DFT results

DFT-PBEsol run on Y2AlSi (Amm2) (remark: without LO-TO splitting) finished: highest-frequency Γ mode without LO–TO splitting = 358 cm^-1
PET-MAD-S 1.6 (machine-learned potential) run on La2HfRh4Sn3 (P-4m2) finished: compression modulus = 106 GPa
DFT-PBEsol run on RhPt5Cu4 (P4/mmm) finished: lowest optical phonon frequency at Γ (imaginary shown as negative) = 42.13 cm^-1
DFT-HSE06 run on SnPb4S2Te3 (I4mm), +1.6% biaxial strain in the (001) plane finished: lattice strain Δd/d_0 of the (001) planes = -0.298 %